Simulation summary

As_Ga near the interface of Al₂O₃-capped, cation-terminated In₀.₅Ga₀.₅As(001), 9.3 Å into the In0.5Ga0.5As from interface 2, the lower cation-terminated (001) face of In0.5Ga0.5As against Al2O3, at a site bonded to 4 As
functional: TASK
remark: one site in one model; shallow levels aren't counted
equilibrium trap charge state with the Fermi level at Ev of In₀.₅Ga₀.₅As: 2 e
stable charge state for the Fermi level at the In₀.₅Ga₀.₅As conduction band minimum: 0.00 e